Simulation summary

crystal & system & theory & remark & result \\
\hline
Ga_Al near the Al₂O₃/Al₀.₂₅Ga₀.₇₅N(0001) interface & 0.9 Å into amorphous Al₂O₃ from interface 2 (N face, (0001̄), of Al₀.₂₅Ga₀.₇₅N), site bonded to 1 N + 3 O & TASK & one site in one model; one charge is only metastable; the glass itself may hold the carrier; the same calculation in HSE06 missed its lab check & transition level above valence band of Al0.25Ga0.75N (+1/0) -0.93 eV \\
N vacancy near the interface of SiO₂ on the polar faces of Al₀.₂₅Ga₀.₇₅N & 5.9 Å into Al₀.₂₅Ga₀.₇₅N from interface 2, N-face Al₀.₂₅Ga₀.₇₅N (0001̄) / SiO₂, mixed 2 Al, 2 Ga coordination & HISS & one site in one model; a metastable level in HSE06; not converged with the cell's size; an unsure charge correction; the same calculation in HSE06 missed its lab check & transition level above valence band of Al0.25Ga0.75N (+3/+2) 1.49 eV; transition level above valence band of Al0.25Ga0.75N (+2/+1) 1.52 eV \\
N vacancy with added H near the interface of Si₃N₄ on the polar faces of Al₀.₂₅Ga₀.₇₅N & within amorphous Si₃N₄, 1.2 Å from interface 1 (Al₀.₂₅Ga₀.₇₅N (0001), metal face, against Si₃N₄) & r²SCAN & one site in one model; a metastable level in HSE06; the passivant doesn't stay bonded at the defect; its depth differs with its charge; the same calculation in HSE06 missed its lab check & transition level above valence band of Al0.25Ga0.75N (+2/+1) 1.83 eV \\